DFT results

## amorphous In$_{40}$O$_{60}$ (at.%), carbon at an interstitial site (C$_{i}$), mean across sites
DFT-r2SCAN results
remark: the same calculation in HSE06 failed its lab check; a learned potential made the glass; only 1 of 5 sites gave a value
(-2/-1) double acceptor level above the valence band: 2.21 eV

## Pb5Zr2Ti3O15 (space group Pmm2), electrons
r²SCAN with spin–orbit coupling results
absolute Seebeck coefficient S(T = 300 K) at doping level N = 1e+18 cm⁻³: -655 uV/K
absolute Seebeck coefficient S(T = 300 K) at doping level N = 1e+19 cm⁻³: -457 uV/K
absolute Seebeck coefficient S(T = 300 K) at doping level N = 1e+20 cm⁻³: -260 uV/K
absolute Seebeck coefficient S(T = 300 K) at doping level N = 1e+21 cm⁻³: -59 uV/K

## Mg$_{2}$IrIn (space group P6$_{3}$/mmc, hexagonal), Ir-193 Moessbauer spectrometry
DFT-r2SCAN results
Ir Mössbauer ΔE$_{Q}$: 1.09 mm/s
V$_{zz}$ at the Ir nucleus: 7.05 ×10²¹ V/m²
electric field gradient asymmetry η at the iridium nucleus: 0.00

## Y5Ir2O12 (space group C2/m)
DFT-HSE06 results
size of the largest magnetic moment inside any iridium atomic sphere: 0.82 μ_B
size of the largest magnetic moment inside any oxygen atomic sphere: 0.14 μ_B

## Zr$_{4}$MnZn$_{3}$ (space group P4/mmm, tetragonal)
r²SCAN with spin–orbit coupling results
orbital moment per Mn atom (M ∥ c): 0.000 μ_B
m$_{L}$(Mn) with spins along the a direction: 0.002 μ_B

## tetragonal Bi$_{2}$OS$_{2}$(001) on tetragonal AgAuF$_{4}$(100)
r²SCAN+rVV10 with HSE06 band edges results
valence band offset ΔE$_{v}$ (positive if lower in AgAuF$_{4}$): 1.59 eV
conduction band offset ΔE$_{c}$ (positive if lower in AgAuF$_{4}$): -0.05 eV

## orthorhombic PtO$_{2}$(110) on tetragonal InGaSb$_{2}$(001) [zincblende (100)]
r²SCAN+rVV10 with HSE06 band edges results
remark: this method missed its lab check
valence band offset ΔE$_{v}$ (positive if lower in InGaSb$_{2}$): -0.85 eV

## stibnite Sb$_{2}$S$_{3}$ (space group Pnma, orthorhombic)
r²SCAN with spin–orbit coupling results
undoped electrical conductivity over relaxation time along the a axis at 600 K: 2e-06 ×10¹⁸ per Ω m s
relaxation-time-normalized electrical conductivity of the undoped crystal parallel to the b axis at 600 K: 2e-05 ×10¹⁸ per Ω m s
c-axis electrical conductivity per relaxation time σ/τ of the undoped material at 600 K: 5e-06 ×10¹⁸ per Ω m s

## Sn$_{2}$O(SO$_{4}$) (space group P$\bar{4}$2$_{1}$c, tetragonal), tin-site lithium (LiSn), 8e site at (0.02, 0.29, 0.76), most favorable growth conditions for the defect
r²SCAN with HSE06 band edges results
formation energy in the 0 charge state with the Fermi level at the valence band maximum: 0.36 eV

## NbCoIrZn (space group F$\bar{4}$3m, cubic)
r²SCAN with spin–orbit coupling results
orbital moment per Co atom (M ∥ c): 0.045 μ_B
orbital moment per Ir atom (M ∥ c): 0.030 μ_B
m$_{L}$(Co) with spins along the a direction: 0.040 μ_B
m$_{L}$(Ir) with spins along the a direction: 0.015 μ_B

## Na$_{6}$AuF$_{12}$ (space group P$\bar{1}$, triclinic)
DFT-r2SCAN results
V$_{zz}$ at the Au nucleus: -1.01 ×10²¹ V/m²
electric field gradient asymmetry η at the gold nucleus: 0.57
magnitude of the Au quadrupole coupling constant: 13.4 MHz
Au NQR frequency ν$_{NQR}$ (highest line): 7.07 MHz

## Ru(0001) in contact with rock salt-structured TiC(110)
r²SCAN+rVV10 results
separation work: 4.90 J m-2
min(W$_{sep}$, 2γ_metal): 4.90 J m-2
contact angle: 59 degrees

## CoIr3 (space group Pmmm)
r²SCAN with spin–orbit coupling results
magnetic anisotropy constant K: 0.92 MJ/m³
magnetocrystalline anisotropy energy: 0.31 meV per magnetic atom

## Bi4Te3Se3 (space group Cm), holes
r²SCAN with spin–orbit coupling results
remark: The undoped crystal's own electrons and holes change the coefficient by 10 μV/K or more up to 10¹⁸ per cm³ at 300 K, up to 10¹⁹ at 600 K and up to 10²⁰ at 900 K, and the second set's often at heavier doping and lower temperature too. Those values, of which some even have their sign reversed, hang on the gap, and on giving electrons and holes the same relaxation time. r2SCAN usually makes a gap too narrow. HSE06 gives these bands a gap of 0.21 eV
absolute Seebeck coefficient S(T = 900 K) at doping level N = 1e+18 cm⁻³: -10 uV/K
absolute Seebeck coefficient S(T = 900 K) at doping level N = 1e+19 cm⁻³: 31 uV/K

## Sr$_{2}$YReO$_{6}$ double perovskite
DFT-HSE06 results
theoretical lowest direct bandgap: 1.61 eV

## TbPO4 (space group I41/amd), Hf on Tb's site, in the growth that favours it most
r²SCAN with HSE06 band edges results
defect formation energy at mid-gap: 0.54 eV

## CrBO$_{3}$ (space group R$\bar{3}$c, rhombohedral)
r²SCAN with spin–orbit coupling results
magnetic anisotropy constant K: -0.16 MJ/m³
magnetocrystalline anisotropy energy: -0.043 meV per magnetic atom

## Rh$_{6}$AuIn$_{5}$ (space group Cmmm, orthorhombic), Au-197 Moessbauer spectrometry
DFT-r2SCAN results
Au Mössbauer ΔE$_{Q}$: -0.10 mm/s

## CuCoIrO$_{6}$ (space group P$\bar{1}$, triclinic)
r²SCAN+U results
magnitude of the Ir quadrupole coupling constant: 245 MHz
Ir NQR frequency ν$_{NQR}$ (highest line): 125 MHz

## tetragonal NbP(001) grown on wurtzite-stannite Cu$_{2}$MgSiSe$_{4}$(110)
r²SCAN+rVV10 results
shortest nearest-neighbour distance across the interface: 2.44 Å
interface dipole barrier: -0.15 eV

## Ge$_{4}$Te$_{3}$Se (space group R3m, rhombohedral)
r²SCAN+rVV10 results
√⟨u²⟩ per Cartesian component for Ge at 0 K: 0.049 Å
√⟨u²⟩ per Cartesian component for Te at 0 K: 0.040 Å
√⟨u²⟩ per Cartesian component for Se at 0 K: 0.048 Å

## LaMnInSe$_{3}$ (space group Cmcm, orthorhombic)
DFT-r2SCAN results
antiferromagnetic ordering temperature: 44 K
smallest spin wave velocity: 1.4 km s⁻¹

## BaAgVS$_{4}$ (space group P2$_{1}$/m, monoclinic)
HSE06 with spin–orbit coupling results
Seebeck coefficient α at 900 K without doping: 343 uV/K

## MnPd14Cu (space group P4/mmm)
r²SCAN with spin–orbit coupling results
orbital moment per Mn atom (M ∥ c): 0.014 μ_B
m$_{L}$(Mn) with spins along the a direction: 0.016 μ_B

## Ti$_{3}$NbCo (space group C2/m, monoclinic)
r²SCAN with spin–orbit coupling results
magnetic anisotropy constant K: 0.046 MJ/m³
magnetocrystalline anisotropy energy: 0.022 meV per magnetic atom

## MgHfPt$_{2}$ (space group P4/mmm, tetragonal)
DFT-r2SCAN results
magnitude of the Hf quadrupole coupling constant: 86.9 MHz
Hf NQR frequency ν$_{NQR}$ (highest line): 18.6 MHz
V$_{zz}$ at the Pt nucleus: -2.22 ×10²¹ V/m²
electric field gradient asymmetry η at the platinum nucleus: 0.00

## ZrTi$_{2}$Co$_{9}$ (space group R$\bar{3}$m, rhombohedral)
r²SCAN with spin–orbit coupling results
magnetic anisotropy constant K: 1.01 MJ/m³
magnetocrystalline anisotropy energy: 0.087 meV per magnetic atom
magnetocrystalline anisotropy field μ₀H_A: 3.0 T
κ (magnetic hardness): 1.34
theoretical (BH)_max: 141 kJ/m³

## TiFeNiRh (space group Pmmm, orthorhombic)
r²SCAN with spin–orbit coupling results
m$_{orb}$(Rh) for M ∥ b: 0.022 μ_B

## VNi$_{15}$Sb$_{4}$ (space group P4/mmm, tetragonal)
r²SCAN with spin–orbit coupling results
magnetic anisotropy constant K: 0.23 MJ/m³
magnetocrystalline anisotropy energy: 0.040 meV per magnetic atom

## YPt$_{2}$Zn (space group R$\bar{3}$m, rhombohedral)
DFT-r2SCAN results
V$_{zz}$ at the Pt nucleus: 17.3 ×10²¹ V/m²
electric field gradient asymmetry η at the platinum nucleus: 0.00

## Sc3Au (space group Pnma)
DFT-r2SCAN results
V$_{zz}$ at the Au nucleus: 8.18 ×10²¹ V/m²
electric field gradient asymmetry η at the gold nucleus: 0.26
magnitude of the Au quadrupole coupling constant: 108 MHz
Au NQR frequency ν$_{NQR}$ (highest line): 54.7 MHz

## CeHf$_{3}$O$_{8}$ (space group P$\bar{1}$, triclinic), vacancy on the oxygen sublattice (VO), crystallographic site 2i, (x, y, z) = (0.07, 0.98, 0.62)
r²SCAN with HSE06 band edges results
remark: further charges may be stable
(+1/+2) double donor level below the conduction band: 1.09 eV